DFT results

Mo₂MgO₄ in No. 227, u: 4.2, j: 0.64, double counting: following, bands: pbesol, kelvin: 600 by PBEsol+DMFT at 600 K with U = 4.2 eV and J = 0.64 eV => relative DMFT spectral weight of the magnetic ions at the poorer gap edge (taken as 0 for no gap or a gap set by a wide band) 84 %